Computed values

When the (V_O + Cl) complex near the SiO2/Si0.75Ge0.25(001) interface with Si0.75Ge0.25 coherently strained to Si (in the Si0.75Ge0.25, 0.3 Å away from interface 1) is calculated with HISS (remark: one site in one model; not checked against measurements), the final-minus-initial energy of the passivation reaction, exchanging atoms with molecular Cl2, at E_F = E_v + E_g/2 of Si0.75Ge0.25 is -1.57 eV and the ΔE_pass for HCl → 1/2 H2 passivation (exothermic < 0), E_F at midgap of Si0.75Ge0.25 is -0.55 eV.